Computed values

| Compound | Space group | Functional | Result |
|---|---|---|---|
| NbRu2Sc | P4/mmm, #123 | r2SCAN | mean Bader charge (Sc) 1.52 e; mean Bader charge (Nb) 1.23 e; mean Bader charge (Ru) -1.38 e |
| AgClSSr | R-3m, #166 | r2SCAN+rVV10 shifted to the HSE06 gap | onset of direct absorption at 1 per μm 2.84 eV; calculated onset above band gap 0.02 eV; onset of direct absorption at 10 per μm 4.15 eV; direct absorption at 589 nm 0.00 per μm; efficiency of an ideal solar cell 0.5 μm thick by direct absorption 6.5 % |
| AcF8HgK2 | P-1, #2 | r2SCAN | magnetisation 0.056 T |
| GdO4Rb2Y | P-3m1, #164 | r2SCAN | nearest neighbours (Y–O) 2.32 Å; nearest neighbours (Gd–O) 2.34 Å; nearest neighbours (Rb–O) 2.92 Å |